an O dangling bond (backed by two Hf) near the interface of amorphous HfO2 on monolayer MoS2 (1.2 Å into the amorphous HfO2 from interface 1) was studied in HISS (remark: one site in one model; a metastable level in HSE06; the glass itself may hold the carrier; the same calculation in HSE06 missed its lab check), where its transition level above valence band of monolayer MoS2 (+1/0) equals 0.60 eV and its transition level above valence band of monolayer MoS2 (0/-1) equals 0.19 eV.